Simulation summary

| Compound | System | Theory | Remark | Mean length of the stretching bonds [Å] |
|---|---|---|---|---|
| clean Si(001)-2×1 | band of the antisymmetric N-H stretch of NH2 bonded to Si (one mode per cell) at the reacting site after the step NH3(g) → NH2* + H* (at the two atoms of one dimer (bare Si and bare Si)), 2.4 nm² cell | rev-vdW-DF2 | the product may have lower forms | 1.020 |
| α-cristobalite SiO2(101) with a single-silanol density of 4.9 nm⁻² | band of the Si-O stretch of O bonded to Hf and Si (mixed with the Hf-O stretch of O bonded to Hf and Si; motion of the slab's own bonds; one mode per cell) at the reacting site after the step O-Hf(C5H5)(NMe2)2* → O-HfH(C5H5)(NMe2)* + MeN=CH2 (earlier: HfCp(NMe2)3 binds at O-H and loses NMe2 as HNMe2), 1.6 nm² supercell | rev-vdW-DF2 | the product may have lower forms | 1.619 |